Simulation summary

transition-state theory on optB88-vdW//r2SCAN+rVV10 (no better than guessing on published processes) predicts that the initial uptake of Si2H6 with no inhibitor on Si0.5Ge0.5(100)-(2×1), with one H on each dimer atom versus amorphous SiO2 with 4.1 OH per nm² (partial pressure of the precursor: 10 Pa) (remark: r2SCAN+rVV10 missed its lab check on sticking probabilities; first steps on ideal surfaces, not a film's selectivity; one patch of a glass that a learned potential made; the slab has a lower form; this approach missed its lab check on selectivity) has a log10 of the uptake rate on H-terminated SiGe over that on SiO2 (400 °C) of -3.1, a log10 of the uptake rate on H-terminated SiGe over that on SiO2 (500 °C) of -2.7 and a log10 of the uptake rate on H-terminated SiGe over that on SiO2 (600 °C) of -2.3.